DFT results

Compound	Symmetry	System	Functional	Remark	Surface energy [J/m²]
orthorhombic ScVSb	No. 62	(0 0 1) slab, film thickness 12.6 Å	DFT-PBEsol	-	1.7
tetragonal Ga5As4Sb	No. 82	(1 0 0) slab, film thickness 18.2 Å	r²SCAN+D3(BJ)-ATM	doubtful: it includes the strain energy of another functional's geometry	1.1
orthorhombic AgInTe2	No. 33	(0 1 0) slab, film thickness 9.1 Å	DFT-r2SCAN	-	0.2
orthorhombic Al2PAs	No. 31	(1 0 0) slab, film thickness 7.9 Å	DFT (LDA)	doubtful: it includes the strain energy of another functional's geometry	0.9
rhombohedral PtPdAgB	No. 160	(11-20) slab, film thickness 7.7 Å	BLYP	doubtful: it includes the strain energy of another functional's geometry	0.9
monoclinic Ge3Se4	No. 12	(0 1 0) slab, film thickness 9.3 Å	DFT-r2SCAN	-	0.3
Co5Cu2	R-3m	(11-20) surface, 4.9 Å film	DFT-PBEsol	-	2.6
tetragonal Y5Ru4Ni	No. 123	(1 0 1) slab, film thickness 13.2 Å	DFT-PBEsol	-	2.0
IrGaGe2	Cmcm	(110) surface, 10.7 Å film	BLYP	doubtful: it includes the strain energy of another functional's geometry	0.7
orthorhombic Ca2LaIr	No. 62	(1 1 0) slab, film thickness 8.9 Å	DFT-HSE06	doubtful: it includes the strain energy of another functional's geometry	0.6
WCr	Imma	(001) surface, 8.5 Å film	DFT-HSE06	doubtful: it includes the strain energy of another functional's geometry	3.7
Y5PtAu4	P4/mmm	(101) surface, 3.5 Å film	HSE12s	doubtful: it includes the strain energy of another functional's geometry	1.4
hexagonal Mn4ZnGaC2	No. 187	(11-20) slab, film thickness 5.7 Å	PET-OMat-S (machine-learned potential)	-	1.9
tetragonal YAg8	No. 139	(1 1 0) slab, film thickness 18.6 Å	DFT-HSE06	doubtful: it includes the strain energy of another functional's geometry	0.8
tetragonal Sr2CuGe2O7	No. 113	(1 0 0) slab, film thickness 12.4 Å	r²SCAN+D3(BJ)	-	1.2
tetragonal BaHAt	No. 129	(1 0 0) slab, film thickness 11.8 Å	PET-MAD-S 1.6 (machine-learned potential)	-	0.3
tetragonal Ti5Co4Al	No. 123	(1 1 0) slab, film thickness 4.1 Å	DFT-PBEsol	-	1.9
rhombohedral Y2NiZnO6	No. 148	(11-20) slab, film thickness 8.1 Å	HISS	doubtful: it includes the strain energy of another functional's geometry	1.3
trigonal CsTiO6I	No. 149	(11-20) slab, film thickness 7.8 Å	DFT-r2SCAN	-	0.6
Ti2TaMo6	C2/m	(100) surface, 7.7 Å film	vdW-DF2	doubtful: it includes the strain energy of another functional's geometry	2.3
cubic Ag3ZnIn8	No. 221	(1 1 1) slab, film thickness 11.3 Å	DFT-r2SCAN	-	0.6
orthorhombic CsCaBr3	No. 63	(1 0 0) slab, film thickness 8.6 Å	DFT-PBEsol	-	0.3
trigonal BaNbRhO6	No. 149	(11-20) slab, film thickness 5.3 Å	DFT (LDA)	doubtful: it includes the strain energy of another functional's geometry	0.9
tetragonal UIr2Si2	No. 129	(1 0 0) slab, film thickness 8.1 Å	PBEsol+SOC	not the ground state	2.1
trigonal W2MoSiC4	No. 156	(11-20) slab, film thickness 6.2 Å	SevenNet-l3i5 (machine-learned potential)	doubtful: the cells may differ in a second way, such as a distortion that only some of them made, so their differences needn't come from the stated change	1.6
monoclinic Nb2Al3	No. 12	(1 0 0) slab, film thickness 10.4 Å	DFT-PBEsol	-	2.0
Rh2In2Sn	P4/mbm	(100) surface, 3.5 Å film	rev-vdW-DF2	doubtful: it includes the strain energy of another functional's geometry	1.3
V3PN	Cmcm	(110) surface, 5.9 Å film	PET-MAD-S 1.6 (machine-learned potential)	-	2.3
rhombohedral RbTlI2	No. 166	(10-10) slab, film thickness 7.2 Å	N12-SX	doubtful: it includes the strain energy of another functional's geometry	0.2
orthorhombic LuNiAl2	No. 63	(1 1 0) slab, film thickness 11.1 Å	DFT (LDA)	doubtful: it includes the strain energy of another functional's geometry	2.0
cubic Pd2Si	No. 225	(1 1 1) slab, film thickness 13.1 Å	HISS	doubtful: it includes the strain energy of another functional's geometry	0.8
monoclinic Cs2Cd2OSe2	No. 12	(0 1 0) slab, film thickness 10.8 Å	DFT-r2SCAN	-	0.4